Computed values

Calculations on a cubic Li(100)/cubic Ra(100) stack with r2SCAN+rVV10 yield a work of separation of 0.600 J/m², a shortest distance across of 3.43 Å and a contact potential of 0.744 eV.
With r2SCAN+rVV10, we obtain for a monoclinic TaON(111)/orthorhombic Li$_{2}$PdO$_{2}$(001) stack a work of separation of 1.27 J/m², a shortest distance across of 1.89 Å and an interface dipole of 2.21 eV.